| crystal | system | method | result |
|---|---|---|---|
| substitutional tin at the Σ7 (321)[$\bar{1}$11] symmetric tilt grain boundary of fcc Au | 44-site bicrystal (narrowest width 5.1 Å, GBs 12 Å apart) with one Sn per 0.32 nm² of GB, stretched normal to the GB plane at 0 K with the lateral cell vectors frozen | r2SCAN | average transverse stress at the stress maximum along the load axis, positive in tension 7.5 GPa; shear stress on the boundary plane at the highest normal stress 0.2 GPa |
| perfect crystal of fcc Ag | uniaxially strained normal to (111) at 0 K, clamped laterally, no shear deformation, smallest cell, slip suppressed by construction | r2SCAN | average transverse stress at the stress maximum along the load axis, positive in tension 6.6 GPa |